DFT results

Task: estimate the r²SCAN+rVV10 result for the etch step (*Si)2SiF2 + HF(g) + HF(g) → (*Si)SiF3 + *SiH + HF(g) (HF breaking the Si-Si back bond, with a second HF as the proton's relay; once the site has reacted with 1 HF) on Si(111) capped by a monolayer of H, one on each topmost Si (periodic surface cell, 1.15 nm² in area) (remark: this method missed its lab check on barriers).
Answer: activation barrier (from the adsorbed state) 1.37 eV, transition-state energy (relative to the separated reactants) 0.62 eV and reverse barrier (from the adsorbed products) 2.11 eV